Computed values

At the r²SCAN+rVV10//rev-vdW-DF2 level, the reaction Ru(Me-amd)2(CO)2* → Ru(CH3NC(CH3)NCH2)(Me-amd)(CO)2* + H* on Al-terminated RuAl(100) precovered with 1.9 CH3CH(CH2)CH3 per nm² (1.61 nm² cell, Me-amd: N,N'-dimethylacetamidinate) (remark: the same calculation in rev-vdW-DF2 missed its lab check on clean surfaces' barriers) shows an ETS − EIS, with the adsorbed reactant as initial state of 1.22 eV.

At the optB88-vdW//rev-vdW-DF2 level, dissociation of adsorbed Ir(cyclo[C(CH₂)CHCHCHCH]) into Ir* and cyclo[C(CH₂)CHCHCHCH]* on Ir(100) (remark: the same calculation in rev-vdW-DF2 missed its lab check; an adsorbate's ring lies on the surface, and has nearly left its metal) shows an ETS − EIS, with the adsorbed reactant as initial state of 1.45 eV.

According to optB88-vdW//rev-vdW-DF2, the dissociation of adsorbed CF₃CO into adsorbed CCF₃ and O on Rh(100) (remark: the same calculation in rev-vdW-DF2 missed its lab check) has an ETS − EIS, with the adsorbed reactant as initial state of 1.01 eV.

According to r²SCAN+rVV10//rev-vdW-DF2, the reaction CH₂CH* → CH₂* + CH* on Mo/Si-terminated tetragonal MoSi₂(110) (remark: the same calculation in rev-vdW-DF2 missed its lab check) has an ETS − EIS, with the adsorbed reactant as initial state of 0.80 eV.